Calculated properties

We ran HSE06 hybrid DFT on substitutional C on an O site with added F near the amorphous HfO<sub>2</sub>/amorphous In<sub>2</sub>O<sub>3</sub> interface (6.4 angstroms inside the In<sub>2</sub>O<sub>3</sub> (amorphous) from interface 1) (remark: one site in one model; shallow levels aren't counted; includes a wider rearrangement of the stack) and found that its charge state stable throughout the band gap of amorphous In<sub>2</sub>O<sub>3</sub> is 3 e.